According to ωB97X-D3(BJ), the reactant complex of the gas-phase protolysis CuCl + HN(CH3)2 → Cu(N(CH3)2) + HCl (singlet state) has an entropy at 298 K and 1 bar relative to the separated reactants of -148.0 J/(mol K) and a total Hirshfeld charge on the first reactant's atoms of -0.24 e.

According to r2SCAN with semicore states, an O atom (bonded to 2 Ga and 1 Zn at 1.85 to 1.93 Å) in amorphous-phase InGaZnO4 (sample 4, generated by quenching, no defect introduced) (remark: such values missed their lab check; a learned potential made the glass) has a quadrupole coupling C_Q of ¹⁷O of 3.17 MHz.

At the rev-vdW-DF2 level, HBr adsorbed on bare Ni(111) (coverage 1.20 per nm², reacted: split into Br (on Ni) and H (on Ni), 1 Br-H bond opened) (remark: the same calculation in r2SCAN+rVV10 missed its lab check; other products may be lower) shows a reactive adsorption energy from the gas (negative if exothermic) of -2.17 eV.

At the PBEsol on rescaled r2SCAN geometries level, a free-standing wire, 0.45 nm across and running along [100], of platinum silicide [Pnma, orthorhombic] (modeled as a periodic Pt3Si3 cell of 6 atoms) (remark: partly reconstructed from the ideal cut) shows a computed band gap of 0.39 eV. Experimentally, undoped PtSi (B31, Pnma) has a band gap of 0 eV (a metal, no gap).